Computed values

- Mg-doped layered hexagonal ZnO (16.7% of cation sites, layers held flat), fully relaxed, single Zn40Mg8O48 SQS: HSE06 on r²SCAN+rVV10 geometries (remark: this method missed its lab check) calculated E_gap (counting any defect levels) 2.9 eV
- rock salt AlN with Sc on 50% of the cation sites, stress-free, one quasi-random Al24Sc24N48 cell: r²SCAN+rVV10 (remark: the same calculation in HSE06 missed its lab check) calculated E_gap (counting any defect levels) 1.2 eV